Simulation summary

Sc<sub>2</sub>In<sub>2</sub>BN<sub>5</sub> (#160)
functional: revPBE
directionally averaged hole effective mass (harmonic mean): 0.677 m_0

tetragonal BaTiO<sub>3</sub>
functional: DFT (PBE)
remark: doubtful
directionally averaged hole effective mass (harmonic mean): 1.269 m_0

Be2SnSiN4 (Aem2)
functional: vdW-DF
directionally averaged hole effective mass (harmonic mean): 0.913 m_0

α-Si3N4 (P31c), +1.6% biaxial strain in the (11-20) plane
functional: DFT (PBE)
directionally averaged hole effective mass (harmonic mean): 1.484 m_0
mean biaxial stress (tension positive): 7.051 GPa

calcite-type GaBO<sub>3</sub>, +2.4% biaxial strain in the (0001) plane
functional: DFT (PBEsol)
remark: doubtful
directionally averaged hole effective mass (harmonic mean): 1.459 m_0

Cu2ScGaO4 (P-3m1)
functional: DFT (r2SCAN)
remark: doubtful
directionally averaged hole effective mass (harmonic mean): 1.881 m_0

NaYZr<sub>2</sub>O<sub>6</sub> (#38)
functional: DFT (PBE)
directionally averaged hole effective mass (harmonic mean): 1.749 m_0

ScBN<sub>2</sub> (#156), on the lattice of InBN2
functional: LAK
directionally averaged hole effective mass (harmonic mean): 0.979 m_0

NaH2N (P42/ncm)
functional: optB88-vdW
remark: doubtful
directionally averaged hole effective mass (harmonic mean): 2.511 m_0

Rb<sub>4</sub>HgP<sub>2</sub> (#166)
functional: rev-vdW-DF2
directionally averaged hole effective mass (harmonic mean): 1.869 m_0

TaNbO5 (Pm), +0.75% biaxial strain in the (001) plane
functional: DFT (PBEsol)
remark: doubtful
directionally averaged hole effective mass (harmonic mean): 2.166 m_0

MgScGaO<sub>4</sub> (#160), +4.5% uniaxial strain along [0001]
functional: DFT (PBE)
remark: doubtful
directionally averaged hole effective mass (harmonic mean): 2.756 m_0

zircon-type ZrSiO<sub>4</sub>, +1.5% biaxial strain in the (100) plane
functional: PW91
directionally averaged hole effective mass (harmonic mean): 2.463 m_0

Sr2ZrSnO6 (I4/m), +2.25% biaxial strain in the (001) plane
functional: DFT (PBEsol)
remark: doubtful
directionally averaged hole effective mass (harmonic mean): 2.091 m_0

Cd7SeSTe5 (Cm, monoclinic), on the lattice of Hg7SeSTe5
functional: WC
directionally averaged hole effective mass (harmonic mean): 0.147 m_0

KAlTi<sub>2</sub>O<sub>6</sub> (#38)
functional: DFT (PBEsol)
remark: doubtful
directionally averaged hole effective mass (harmonic mean): 1.819 m_0